DFT results

Formula	Space group	System	Theory	Remark	Result	experiment
MgCd2ZnTe4	P3m1	-	PET-OMat-S+D3(BJ) (machine-learned potential)	-	lowest zone-center optical phonon frequency (negative if imaginary) 22.24 cm^-1	-
Ge₃C₅	P4̄3m	-	PET-OMAD-S (machine-learned potential)	-	lowest zone-center optical phonon frequency (negative if imaginary) 238.6 cm^-1	-
AgCuAl₂	P6̄m2	(0001)-plane biaxial strain: -1.5%, cell clamped out of plane	EAM (force field)	doubtful: it relaxed to a cell whose proportions differ from the given one's by over 8%	lowest zone-center optical phonon frequency (negative if imaginary) 58.14 cm^-1	-
Bi₂PbSnO₆	R3̄	-	LDA	-	lowest zone-center optical phonon frequency (negative if imaginary) 66.70 cm^-1	-
Y2GeSiO7	Pm	-	MACE-MPA-0 (machine-learned potential)	-	lowest zone-center optical phonon frequency (negative if imaginary) 90.49 cm^-1	-
NbSe₂ (niobium(IV) selenide)	-	2D sheet, in-plane strain: +1.5%, biaxial	PBE	-	lowest zone-center optical phonon frequency (negative if imaginary) 120.6 cm^-1	-
TeMoN₃F₃	Cm	-	PET-OMat-S (machine-learned potential)	-	lowest zone-center optical phonon frequency (negative if imaginary) 23.78 cm^-1	-
HfSn₂SiO₈	Pmmm	-	SevenNet-0 (machine-learned potential)	-	lowest zone-center optical phonon frequency (negative if imaginary) -42.02 cm^-1	-
Cs2LiAlI6	P4/mmm	-	PET-MAD-S 1.6 (machine-learned potential)	-	lowest zone-center optical phonon frequency (negative if imaginary) -178.0 cm^-1	-
2H-WSe2	P63/mmc	-	LDA	-	lowest zone-center optical phonon frequency (negative if imaginary) 25.86 cm^-1	-
CaCl2	Fm-3m	on the lattice of SrCl2	PBE	-	lowest zone-center optical phonon frequency (negative if imaginary) 75.44 cm^-1; average high-frequency dielectric constant 2.921; static refractive index n(0) averaged over directions 1.709; refractive index difference ne − no 0.000	unstrained CaCl2 (hydrophilite, Pnnm): refractive index = 1.605 (at 589 nm)
ordered Sn₀.₅Ge₀.₅	Pmma	under +0.75% shear between [100] and [010]	PET-OMAD-S (machine-learned potential)	-	lowest zone-center optical phonon frequency (negative if imaginary) 47.27 cm^-1	-
wurtzite cuprous chloride	P6₃mc	+1% [11̄00] uniaxial strain	GFN1-xTB (tight binding)	-	lowest zone-center optical phonon frequency (negative if imaginary) 50.61 cm^-1	-
SrCaTiSnO₆	Pmmm	-	rigid-ion Morse (force field)	-	lowest zone-center optical phonon frequency (negative if imaginary) -128.7 cm^-1	-
3R-molybdenum(IV) sulfide	R3m	under 1 GPa	GFN1-xTB (tight binding)	doubtful: it relaxed to a cell whose proportions differ from the given one's by over 8%	lowest zone-center optical phonon frequency (negative if imaginary) 242.3 cm^-1	-
ordered Ga₀.₇₅Al₀.₂₅As	Pmm2	-	PBEsol	-	lowest zone-center optical phonon frequency (negative if imaginary) 71.20 cm^-1	-
IrPt₅GeSi₅	Pm	-	PET-OMat-S (machine-learned potential)	-	lowest zone-center optical phonon frequency (negative if imaginary) 54.61 cm^-1	-
Li₈SnO₆ (octalithium stannate)	R3̄	-	PBEsol	-	lowest zone-center optical phonon frequency (negative if imaginary) 194.1 cm^-1	-
ordered GeS₀.₅Te₀.₅	Pm	-	CHGNet 0.3.0 (machine-learned potential)	-	lowest zone-center optical phonon frequency (negative if imaginary) -86.08 cm^-1	-
TiW	Cmme	-	PBE	-	lowest zone-center optical phonon frequency (negative if imaginary) 51.63 cm^-1	-
Hg₂SnS₃	P3̄m1	constrained to the Cd₂SnS₃ lattice	PET-OMat-S (machine-learned potential)	-	lowest zone-center optical phonon frequency (negative if imaginary) -55.27 cm^-1	-
SnPtS4	C2/m	-	PET-OMat-S+D3(BJ) (machine-learned potential)	-	lowest zone-center optical phonon frequency (negative if imaginary) 47.12 cm^-1	-
AlBNP	P3m1	-	PBEsol	-	lowest zone-center optical phonon frequency (negative if imaginary) 178.1 cm^-1	-
Mg₂GeSiO₆	R3	-	SevenNet-0 (machine-learned potential)	-	lowest zone-center optical phonon frequency (negative if imaginary) 222.7 cm^-1	-